First-principles data

r2SCAN gives the (001) surface of Ti2Mn4Al3 [I4/mmm] a workfunction of 3.67 eV.